Calculated properties

Compound & Space group & Method & Remark & ΔE$_{mix}$ vs. P4/mmm WPt$_2$Cu and P4/mmm WPt$_2$Co [meV atom⁻¹] \\
\hline
W$_3$Pt$_6$CoCu$_2$ & Cmmm & optB88-vdW & doubtful: it includes the strain energy of another functional's geometry & 17.91 \\